one Mg adatom at the A step of Rh(111), the step with a square microfacet by transition-state theory on PBEsol (remark: the same calculation in r2SCAN+rVV10 missed its lab check on barriers) → jump rate per path over the step edge to the lower terrace at 25 °C 42000 s⁻¹, jump rate per path over the step edge to the lower terrace at 100 °C 1.5e+06 s⁻¹, jump rate per path over the step edge to the lower terrace at 250 °C 8.7e+07 s⁻¹, jump rate per path over the step edge to the lower terrace at 400 °C 8.3e+08 s⁻¹
glassy InGaZnO4, O atom (bonded to 1 Ga and 2 Zn; 2.86 Å from the defect) at an O vacancy with one H 4.0 Å away (charge -1; as H on metal; the missing O was bonded to 1 In, 1 Ga and 1 Zn; the metals nearest to the vacant site are Ga at 1.4 Å, In at 1.7 Å, Zn at 2.2 Å, Zn at 3.3 Å and In at 3.5 Å) by HSE06 on r2SCAN geometries (remark: such values missed their lab check; a learned potential made the glass; metals trap two of the electrons, and in HSE06 such forms are almost never as stable as charge +1) → NQCC C_Q for ¹⁷O 5.87 MHz
HCO on Ir(111) with 2.9 preadsorbed CH2CHCH2 per nm², simulation cell of 1.03 nm² in the surface plane by rev-vdW-DF2 → net charge of the adsorbed species by Bader analysis -0.35 e, Δφ on adsorption 0.08 eV, largest harmonic frequency of the adsorbed species 2840 1/cm
HfSiO4 in I41/amd, Si on Hf's site next to interstitial H, charge 0, spin 1/2, about C1 symmetry, nucleus: O with 1 Si at 1.61 Å and 1 Hf at 2.05 Å, 2.47 Å from the atom with the most spin by PBEsol on HSE06 geometries (remark: this charge is never the stable one) → isotropic ¹⁷O hyperfine constant A_iso -24.0 MHz, anisotropic ¹⁷O hyperfine coupling constant b (A∥ = a + 2b) -6.30 MHz, ¹⁷O CQ -2.91 MHz, integrated spin magnetization in the atom's Voronoi volume 0.046 electrons
amorphous oxide with a metal composition of In:Ga:Zn = 1:4:1, O atom (neighbours Ga at 1.79 Å (which has 4 O), Zn at 1.93 Å (4 O), Zn at 1.95 Å (5 O)), quenched structure 7, no defects, broadening of 1 eV, energy axis shifted so the ZnO peak matches experiment by r2SCAN with half a core hole (remark: such values missed their lab check; a learned potential made the glass) → O K-edge absorption onset at a cross section of 0.25 Mb 532.29 eV, center of mass of the O K-edge XAS spectrum between 528 and 548 eV 539.33 eV, photon energy of the 1st of 4 absorption maxima at the oxygen K edge 536.8 eV, photon energy of O K-edge absorption peak 2 of 4 539.0 eV, photon energy at the 3rd of 4 O K-edge absorption maxima 541.9 eV, O K-edge XAS peak position (4th of 4 peaks) 545.1 eV
H/Si(110) (H-capped everywhere but the reacting site), band of the Si-N stretch of NH2 bonded to Si (one mode per cell) at the reacting site after the step NH3(g) → NH2* + H* (at two bonded surface atoms (bare Si and bare Si)), lateral cell size 1.3 nm² by DFT-PBEsol (remark: not checked against measurements; the product may have lower forms; rough, from few k-points) → infrared intensity per cell, sum of the two in-plane polarizations 52 km/mol
monoclinic HfO2 in P2_1/c, Ag_Hf, charge 0, spin 1/2, about C1 symmetry, nucleus: Hf with 7 O at 2.04 to 2.25 Å, 3.48 Å from the atom with the most spin by PBEsol on HSE06 geometries → integrated spin magnetization in the atom's Voronoi volume -0.001 electrons
C_O with added F near the a-HfO2/a-InGaZnO4 interface, at a depth of 0.9 Å in amorphous InGaZnO4 from interface 1 by HISS (remark: one site in one model; one charge is only metastable; includes a wider rearrangement of the stack; the same calculation in HSE06 missed its lab check) → trap energy ET − EV for the +1/0 transition, with respect to the a-InGaZnO4 valence band 5.55 eV, trap energy ET − EV for the +1/-1 transition, with respect to the a-InGaZnO4 valence band 4.79 eV
electron-induced dipolar dissociation of gaseous CrF5 into F⁻ and CrF4⁺ by CCSD(T)//ωB97X-D3(BJ) (remark: not checked against measurements; some of this molecule's thresholds have a large triples correction) → 0 K thermochemical threshold energy 9.86 eV
bixbyite In2O3 in Ia-3, N on O's site next to Sn on In's site, charge +1, spin 1/2, on the In site with 6 O at a mean 2.18 Å, about C1 symmetry, nucleus: In with 5 O at 2.16 to 2.23 Å and 1 N at 2.17 Å, 2.17 Å from the atom with the most spin by DD-PBE0 on HSE06 geometries → ¹¹⁵In nuclear quadrupole coupling constant -147 MHz, integrated spin magnetization in the atom's Voronoi volume -0.006 electrons
amorphous indium gallium oxide with an atomic In:Ga ratio of 3:1, O atom (bonded to 3 In; 3.83 Å from the defect) at an O vacancy holding one H (charge +1; as H on metal; the missing O was bonded to 3 In and 1 Ga; nearest metals In at 2.0 Å, In at 2.1 Å, Ga at 2.1 Å, In at 2.7 Å and Ga at 3.7 Å) by DFT (r2SCAN) (remark: not checked against measurements; a learned potential made the glass; without the cell's charged background, about 0.2 eV higher per unit of positive charge; with the core hole its sign may differ) → O 1s binding energy shift without final-state effects, relative to the O average in the defect-free film -0.49 eV, O 1s binding energy shift without final-state effects, relative to the same atom in the absence of the defect 0.01 eV
Mg2Pd in Fd-3m, r2SCAN structure by HSE06 + Boltzmann transport with a constant mean free path (remark: the same calculation in r2SCAN missed its lab check) → ordinary RH (295 K, B → 0) -0.757 ×10⁻¹⁰ m³/C